First-principles data

We ran r²SCAN with the gap of HSE06, with independent particles on ZrPtSn in F-43m and found that its k_film(365 nm) is 3.41 and its Re(ñ) of the film at 365 nm is 3.64.